Simulation summary

tetragonal GaHgZnKSe4 (I-4, tetragonal) | r2SCAN (remark: doubtful: the cell and its end members may not have kept one structure) | mixing energy relative to KZn2GaSe4 and KHg2GaSe4 in the I-4 structure: 0.488 meV atom⁻¹